Calculated properties

diamond cubic Si, Fe-Zn pair (Feᵢ–Zn_Si), charge 0, spin 2, about Cs symmetry, nucleus: Si with 3 Si at 2.34 to 2.35 Å, 1 Zn at 2.43 Å and 1 Fe at 2.74 Å, 2.74 Å from the atom with the most spin / DD-PBE0 on HSE06 geometries / atomic spin population (Voronoi partitioning): 0.061 electrons